{"formula": "cubic HfNi2", "sg": "Fd-3m, No. 227", "case": "at the lattice parameters of HfW2", "xc": "PBE", "remark": "without LO-TO splitting", "maximum zone-center phonon frequency (no LO-TO splitting) [1/cm]": 159}
{"formula": "orthorhombic In2AlAsSb2", "sg": "Imm2, No. 44", "case": "(001)-plane biaxial strain: -3%", "xc": "PBE", "remark": "without LO-TO splitting", "maximum zone-center phonon frequency (no LO-TO splitting) [1/cm]": 320}